{"compound": "tetragonal (P42/nmc) Hf0.5Zr0.5O2 with Ga on 18.8% of the cation sites and compensating vacancies on 4.69% of the O sites", "system": "stress-free, one quasi-random Hf13Zr13Ga6O61 cell", "method": "HSE06 on r²SCAN+rVV10 geometries", "remark": "not checked against measurements; the tetragonal cell is distorted, and is tetragonal only on average", "shift of the highest occupied level from its position in the polar Pca2_1 phase, using anion alignment [eV]": -0.05, "E_CBM − E_CBM(polar Pca21 phase), aligned at the anions [eV]": 0.08}
{"compound": "lanthanum and niobium co-doped tetragonal-phase ZrO2 (P42/nmc), at 3.12% and 3.12% of cation sites, respectively", "system": "stress-free, one quasi-random Zr30LaNbO64 cell", "method": "HSE06 on r²SCAN+rVV10 geometries", "remark": "not checked against measurements", "shift of the highest occupied level from its position in the polar Pca2_1 phase, using anion alignment [eV]": -0.15, "E_CBM − E_CBM(polar Pca21 phase), aligned at the anions [eV]": 0.15}
{"compound": "monoclinic (P21/c) HfO2 with Ti on 25% of the cation sites", "system": "stress-free, one quasi-random Hf24Ti8O64 cell", "method": "HSE06 on r²SCAN+rVV10 geometries", "remark": "not checked against measurements", "shift of the highest occupied level from its position in the polar Pca2_1 phase, using anion alignment [eV]": 0.06, "E_CBM − E_CBM(polar Pca21 phase), aligned at the anions [eV]": 0.09}
{"compound": "m-phase ZrO2 (space group P21/c) with 12.5% Ce on the cation sublattice in a clustered, adjacent-site configuration", "system": "stress-free, Zr28Ce4O64 cell", "method": "HSE06 on r²SCAN+rVV10 geometries", "remark": "not checked against measurements", "shift of the highest occupied level from its position in the polar Pca2_1 phase, using anion alignment [eV]": -0.04, "E_CBM − E_CBM(polar Pca21 phase), aligned at the anions [eV]": 0.05}
{"compound": "antipolar Pbca phase of Hf0.5Zr0.5O2 with 12.5% of the cations replaced by Gd, another 6.25% by Ti and 3.12% of the O atoms removed for charge compensation", "system": "stress-free, one quasi-random Hf13Zr13Gd4Ti2O62 cell", "method": "HSE06 on r²SCAN+rVV10 geometries", "remark": "not checked against measurements; the polar phase is strongly distorted; 4f levels left out", "shift of the highest occupied level from its position in the polar Pca2_1 phase, using anion alignment [eV]": -0.02, "E_CBM − E_CBM(polar Pca21 phase), aligned at the anions [eV]": -0.17}
{"compound": "antipolar orthorhombic (Pbca) ZrO2 with La on 6.25% of the cation sites and compensating vacancies on 1.56% of the O sites, with the dopants filling adjacent cation planes in turn, normal to the polar phase's b axis", "system": "stress-free, Zr30La2O63 cell", "method": "HSE06 on r²SCAN+rVV10 geometries", "remark": "not checked against measurements", "shift of the highest occupied level from its position in the polar Pca2_1 phase, using anion alignment [eV]": -0.04, "E_CBM − E_CBM(polar Pca21 phase), aligned at the anions [eV]": 0.16}
{"compound": "barium-doped ZrO2, monoclinic P21/c polymorph, 6.25% cation-site substitution, 3.12% of O sites vacant as compensation", "system": "stress-free, one quasi-random Zr30Ba2O62 cell", "method": "HSE06 on r²SCAN+rVV10 geometries", "remark": "not checked against measurements", "shift of the highest occupied level from its position in the polar Pca2_1 phase, using anion alignment [eV]": -0.04, "E_CBM − E_CBM(polar Pca21 phase), aligned at the anions [eV]": 0.04}
{"compound": "tetragonal (P42/nmc) Hf0.5Zr0.5O2 co-doped with Y on 6.25% and Ge on 3.12% of the cation sites, with compensating vacancies on 1.56% of the O sites", "system": "stress-free, one quasi-random Zr15Hf14Y2GeO63 cell", "method": "HSE06 on r²SCAN+rVV10 geometries", "remark": "not checked against measurements", "shift of the highest occupied level from its position in the polar Pca2_1 phase, using anion alignment [eV]": -0.16, "E_CBM − E_CBM(polar Pca21 phase), aligned at the anions [eV]": 0.46}
{"compound": "tetragonal (P42/nmc) ZrO2 co-doped with Al on 6.25% and Ge on 3.12% of the cation sites, with compensating vacancies on 1.56% of the O sites", "system": "stress-free, one quasi-random Zr29Al2GeO63 cell", "method": "HSE06 on r²SCAN+rVV10 geometries", "remark": "not checked against measurements; the polar phase is strongly distorted", "shift of the highest occupied level from its position in the polar Pca2_1 phase, using anion alignment [eV]": 0.00, "E_CBM − E_CBM(polar Pca21 phase), aligned at the anions [eV]": 0.32}
{"compound": "HfO2 in the centrosymmetric orthorhombic Pbcn structure with yttrium and titanium substituting for 6.25% and 3.12% of the cations, respectively, and charge-balancing vacancies at 1.56% of the oxygen positions", "system": "stress-free, one quasi-random Hf29Y2TiO63 cell", "method": "HSE06 on r²SCAN+rVV10 geometries", "remark": "not checked against measurements", "shift of the highest occupied level from its position in the polar Pca2_1 phase, using anion alignment [eV]": -0.36, "E_CBM − E_CBM(polar Pca21 phase), aligned at the anions [eV]": 0.35}
{"compound": "tetragonal (P42/nmc) Hf0.5Zr0.5O2:Al with Al at a cation-site fraction of 18.8% and compensating V_O at an O-site fraction of 4.69%", "system": "stress-free, one quasi-random Hf13Zr13Al6O61 cell", "method": "HSE06 on r²SCAN+rVV10 geometries", "remark": "not checked against measurements; the tetragonal cell is distorted, and is tetragonal only on average", "shift of the highest occupied level from its position in the polar Pca2_1 phase, using anion alignment [eV]": 0.01, "E_CBM − E_CBM(polar Pca21 phase), aligned at the anions [eV]": -0.07}
{"compound": "tetragonal (P42/nmc) Hf0.5Zr0.5O2 with Mo on 12.5% of the cation sites and compensating vacancies on 6.25% of the cation sites", "system": "stress-free, one quasi-random Zr14Hf12Mo4O64 cell", "method": "HSE06 on r²SCAN+rVV10 geometries", "remark": "not checked against measurements; the tetragonal cell is distorted, and is tetragonal only on average", "shift of the highest occupied level from its position in the polar Pca2_1 phase, using anion alignment [eV]": -0.11, "E_CBM − E_CBM(polar Pca21 phase), aligned at the anions [eV]": 0.18}
{"compound": "tetragonal (P42/nmc) Hf0.5Zr0.5O2:Zn with Zn at a cation-site fraction of 6.25% and compensating V_O at an O-site fraction of 3.12%", "system": "stress-free, one quasi-random Hf15Zr15Zn2O62 cell", "method": "HSE06 on r²SCAN+rVV10 geometries", "remark": "not checked against measurements", "shift of the highest occupied level from its position in the polar Pca2_1 phase, using anion alignment [eV]": -0.09, "E_CBM − E_CBM(polar Pca21 phase), aligned at the anions [eV]": 0.35}
{"compound": "monoclinic (P21/c) Hf0.5Zr0.5O2 with La on 12.5% and Ti on 6.25% of cation sites and compensating vacancies on 3.12% of O sites", "system": "stress-free, one quasi-random Hf13Zr13La4Ti2O62 cell", "method": "HSE06 on r²SCAN+rVV10 geometries", "remark": "not checked against measurements", "shift of the highest occupied level from its position in the polar Pca2_1 phase, using anion alignment [eV]": 0.14, "E_CBM − E_CBM(polar Pca21 phase), aligned at the anions [eV]": 0.28}
{"compound": "non-polar orthorhombic (Pbcn) HfO2 with Zr on 50% of the cation sites, with the dopants filling adjacent cation planes in turn, normal to the polar phase's c axis", "system": "stress-free, Hf16Zr16O64 cell", "method": "HSE06 on r²SCAN+rVV10 geometries", "remark": "not checked against measurements", "shift of the highest occupied level from its position in the polar Pca2_1 phase, using anion alignment [eV]": -0.42, "E_CBM − E_CBM(polar Pca21 phase), aligned at the anions [eV]": 0.22}
{"compound": "magnesium-doped o-HfO2 (Pbcn), dopant content 3.12% of cation sites, compensating oxygen-vacancy content 1.56% of oxygen sites", "system": "stress-free, one quasi-random Hf31MgO63 cell", "method": "HSE06 on r²SCAN+rVV10 geometries", "remark": "not checked against measurements", "shift of the highest occupied level from its position in the polar Pca2_1 phase, using anion alignment [eV]": -0.32, "E_CBM − E_CBM(polar Pca21 phase), aligned at the anions [eV]": -0.16}
{"compound": "Ba-substituted Pbca ZrO2 (antipolar orthorhombic), Ba/(all cations) = 3.12%, compensating O vacancy site fraction = 1.56%", "system": "stress-free, one quasi-random Zr31BaO63 cell", "method": "HSE06 on r²SCAN+rVV10 geometries", "remark": "not checked against measurements", "shift of the highest occupied level from its position in the polar Pca2_1 phase, using anion alignment [eV]": -0.10, "E_CBM − E_CBM(polar Pca21 phase), aligned at the anions [eV]": -0.03}
{"compound": "lutetium and niobium co-doped tetragonal-phase HfO2 (P42/nmc), at 3.12% and 3.12% of cation sites, respectively", "system": "stress-free, one quasi-random Hf30LuNbO64 cell", "method": "HSE06 on r²SCAN+rVV10 geometries", "remark": "not checked against measurements", "shift of the highest occupied level from its position in the polar Pca2_1 phase, using anion alignment [eV]": -0.15, "E_CBM − E_CBM(polar Pca21 phase), aligned at the anions [eV]": 0.17}
{"compound": "monoclinic ZrO2 (P21/c) alloyed with Ce at 3.12% of the metal sites", "system": "stress-free, one quasi-random Zr31CeO64 cell", "method": "HSE06 on r²SCAN+rVV10 geometries", "remark": "not checked against measurements", "shift of the highest occupied level from its position in the polar Pca2_1 phase, using anion alignment [eV]": -0.01, "E_CBM − E_CBM(polar Pca21 phase), aligned at the anions [eV]": 0.07}
{"compound": "m-phase ZrO2 (P21/c) containing aluminum at 3.12% and tantalum at 3.12% of all cations", "system": "stress-free, one quasi-random Zr30AlTaO64 cell", "method": "HSE06 on r²SCAN+rVV10 geometries", "remark": "not checked against measurements", "shift of the highest occupied level from its position in the polar Pca2_1 phase, using anion alignment [eV]": -0.02, "E_CBM − E_CBM(polar Pca21 phase), aligned at the anions [eV]": -0.12}
{"compound": "monoclinic (P21/c) Hf0.5Zr0.5O2 with Ge on 3.12% of the cation sites", "system": "stress-free, one quasi-random Zr16Hf15GeO64 cell", "method": "HSE06 on r²SCAN+rVV10 geometries", "remark": "not checked against measurements", "shift of the highest occupied level from its position in the polar Pca2_1 phase, using anion alignment [eV]": 0.07, "E_CBM − E_CBM(polar Pca21 phase), aligned at the anions [eV]": -0.27}
{"compound": "co-substituted orthorhombic HfO2 (space group Pbcn, No. 60) with 3.12% Gd occupancy of the cation sites and 1.56% F occupancy of the anion sites", "system": "stress-free, one quasi-random Hf31GdO63F cell", "method": "HSE06 on r²SCAN+rVV10 geometries", "remark": "not checked against measurements; 4f levels left out", "shift of the highest occupied level from its position in the polar Pca2_1 phase, using anion alignment [eV]": -0.38, "E_CBM − E_CBM(polar Pca21 phase), aligned at the anions [eV]": 0.08}
{"compound": "antipolar Pbca phase of ZrO2 with 3.12% of the cations replaced by Y, another 3.12% by Sc and 1.56% of the O atoms removed for charge compensation", "system": "stress-free, one quasi-random Zr30YScO63 cell", "method": "HSE06 on r²SCAN+rVV10 geometries", "remark": "not checked against measurements", "shift of the highest occupied level from its position in the polar Pca2_1 phase, using anion alignment [eV]": -0.11, "E_CBM − E_CBM(polar Pca21 phase), aligned at the anions [eV]": -0.05}
{"compound": "Y-doped m-HfO2 (P21/c, 6.25% cation substitution, charge-compensating vacancies at 1.56% of O sites, dopants sequentially filling neighboring cation planes normal to the polar-phase b axis)", "system": "stress-free, Hf30Y2O63 cell", "method": "HSE06 on r²SCAN+rVV10 geometries", "remark": "not checked against measurements", "shift of the highest occupied level from its position in the polar Pca2_1 phase, using anion alignment [eV]": 0.02, "E_CBM − E_CBM(polar Pca21 phase), aligned at the anions [eV]": 0.17}
{"compound": "yttrium and niobium co-doped tetragonal-phase HfO2 (P42/nmc), at 12.5% and 12.5% of cation sites, respectively", "system": "stress-free, one quasi-random Hf24Y4Nb4O64 cell", "method": "HSE06 on r²SCAN+rVV10 geometries", "remark": "not checked against measurements", "shift of the highest occupied level from its position in the polar Pca2_1 phase, using anion alignment [eV]": -0.09, "E_CBM − E_CBM(polar Pca21 phase), aligned at the anions [eV]": 0.15}
{"compound": "non-polar orthorhombic (Pbcn) Hf0.75Zr0.25O2 with uncompensated vacancies on 1.56% of the O sites", "system": "stress-free, one quasi-random Hf24Zr8O63 cell", "method": "HSE06 on r²SCAN+rVV10 geometries", "remark": "not checked against measurements", "shift of the highest occupied level from its position in the polar Pca2_1 phase, using anion alignment [eV]": 0.09, "E_CBM − E_CBM(polar Pca21 phase), aligned at the anions [eV]": 0.06}
{"compound": "lanthanum-doped ZrO2, monoclinic P21/c polymorph, 6.25% cation-site substitution, 1.56% of O sites vacant as compensation", "system": "stress-free, one quasi-random Zr30La2O63 cell", "method": "HSE06 on r²SCAN+rVV10 geometries", "remark": "not checked against measurements", "shift of the highest occupied level from its position in the polar Pca2_1 phase, using anion alignment [eV]": -0.03, "E_CBM − E_CBM(polar Pca21 phase), aligned at the anions [eV]": 0.06}
{"compound": "antipolar orthorhombic (Pbca) HfO2 with Se on 6.25% of the anion sites", "system": "stress-free, Hf32O60Se4 cell", "method": "HSE06 on r²SCAN+rVV10 geometries", "remark": "not checked against measurements", "shift of the highest occupied level from its position in the polar Pca2_1 phase, using anion alignment [eV]": -0.27, "E_CBM − E_CBM(polar Pca21 phase), aligned at the anions [eV]": -0.19}
{"compound": "antimony-doped o-Hf0.5Zr0.5O2 (Pbcn), dopant content 12.5% of cation sites, compensating oxygen-vacancy content 3.12% of oxygen sites", "system": "stress-free, one quasi-random Hf14Zr14Sb4O62 cell", "method": "HSE06 on r²SCAN+rVV10 geometries", "remark": "not checked against measurements", "shift of the highest occupied level from its position in the polar Pca2_1 phase, using anion alignment [eV]": 0.11, "E_CBM − E_CBM(polar Pca21 phase), aligned at the anions [eV]": 0.00}
{"compound": "Sc/Ta-codoped ZrO2 in the antipolar Pbca phase, 6.25 cation% Sc and 6.25 cation% Ta", "system": "stress-free, one quasi-random Zr28Sc2Ta2O64 cell", "method": "HSE06 on r²SCAN+rVV10 geometries", "remark": "not checked against measurements", "shift of the highest occupied level from its position in the polar Pca2_1 phase, using anion alignment [eV]": -0.13, "E_CBM − E_CBM(polar Pca21 phase), aligned at the anions [eV]": -0.16}
{"compound": "tetragonal (P42/nmc) ZrO2:Nd with Nd at a cation-site fraction of 12.5% and compensating V_O at an O-site fraction of 3.12%", "system": "stress-free, one quasi-random Zr28Nd4O62 cell", "method": "HSE06 on r²SCAN+rVV10 geometries", "remark": "not checked against measurements; the polar phase is strongly distorted; 4f levels left out", "shift of the highest occupied level from its position in the polar Pca2_1 phase, using anion alignment [eV]": -0.10, "E_CBM − E_CBM(polar Pca21 phase), aligned at the anions [eV]": 0.18}
{"compound": "gadolinium-doped Hf0.5Zr0.5O2, monoclinic P21/c polymorph, 18.8% cation-site substitution, 4.69% of O sites vacant as compensation", "system": "stress-free, one quasi-random Hf13Zr13Gd6O61 cell", "method": "HSE06 on r²SCAN+rVV10 geometries", "remark": "not checked against measurements; the polar phase is strongly distorted; a more distorted form of the stress-free polar phase is lower; 4f levels left out", "shift of the highest occupied level from its position in the polar Pca2_1 phase, using anion alignment [eV]": -0.06, "E_CBM − E_CBM(polar Pca21 phase), aligned at the anions [eV]": -0.09}